Q: What does r2SCAN give for I_S-doped cubic ZnS (F-43m) at 6.25% S-site occupancy (1.6×10^21 cm^-3) (periodically repeated neutral dopants, lattice constants fixed at the undoped r2SCAN values, no SOC) (remark: the same calculation in HSE06 missed its lab check)?
A: The calculated change in the gap between the host-like VBM and CBM on doping is -0.117 eV.

Task: estimate the LAK on r2SCAN geometries result for an O atom (bonded to 1 In, 1 Ga and 1 Zn; 3.88 Å from the defect) at interstitial H (charge +1; as a hydroxyl; nearest metals Ga at 2.4 Å, Ga at 2.5 Å, Zn at 2.9 Å, In at 3.1 Å and Ga at 3.2 Å) in amorphous phase of In-Ga-Zn-O with 1:2:1 cation stoichiometry (remark: such values missed their lab check; a learned potential made the glass).
Answer: ¹⁷O C_Q 4.80 MHz

Task: estimate the HSE06 result for Pt at the Al position in wurtzite AlN [P63mc] (M_tot = 1 μ_B at q = +2, M_tot = 2 μ_B at q = +1) (remark: such values missed their lab check).
Answer: full width at half maximum of the emission band at 0 K for electron capture at charge +2 0.50 eV

Task: estimate the ωB97M-V//ωB97X-D3(BJ) result for the gas-phase dissociation TaCl4(NiPr2)⁺ → TaCl4 + NiPr2⁺ (rearranged) (remark: not checked against measurements; the ion is at best metastable).
Answer: D(0 K) -0.45 eV

Q: What does optB88-vdW//rev-vdW-DF2 give for the elementary step AlHI2* → AlHI* + I* on the Al/Cu-terminated η2-CuAl(001) surface, with cell axes ordered b < c < a (remark: this method puts whole depositions too far uphill)?
A: The energy of reaction with all species adsorbed separately is -0.15 eV.

Q: What does HSE06 ΔSCF on r2SCAN geometries give for an O atom (of a hydroxyl; neighbours Ga at 1.86 Å (which has 4 O), In at 2.11 Å (6 O); H at 0.986 Å; 0.99 Å from the defect) at interstitial H (charge -1; as a hydroxyl; nearest metals Ga at 2.2 Å, Ga at 2.4 Å, In at 2.7 Å, In at 3.0 Å and Ga at 3.2 Å) in a-In-Ga-O (cation ratio In:Ga = 1:5) (remark: a learned potential made the glass; metals trap two of the electrons, and in HSE06 such forms are almost never as stable as charge +1; includes a lasting rearrangement of the glass; without the cell's charged background, about 0.2 eV higher per unit of positive charge)?
A: The oxygen 1s core-level binding energy minus its mean value in the film without defects is 0.66 eV.

Task: estimate the DD-PBE0 on HSE06 geometries result for Ga at the Si position neighboring O at the C position in 4H-CSi (4H polytype, Si(h) and C(k) sites, q = 0, S = 1/2, ~C1).
Answer: combined contribution of all carbon atoms to the net spin magnetisation 0.21 electrons, combined contribution of all gallium atoms to the net spin magnetisation 0.04 electrons, combined contribution of all oxygen atoms to the net spin magnetisation 0.10 electrons and combined contribution of all silicon atoms to the net spin magnetisation 0.66 electrons

Task: estimate the r2SCAN with HSE06 band edges result for Fe at an interstitial site in B-Nb2O5 [C2/c] (under the most favourable growth conditions for the dopant, Δμ_Fe = 0 eV relative to the elemental phase) (remark: a lower state may be missing; an unsure finite-size correction; not checked against measurements).
Answer: formation energy in the +6 charge state with the Fermi level at the valence band maximum -10.44 eV and formation energy in the +5 charge state with the Fermi level at the valence band maximum -11.37 eV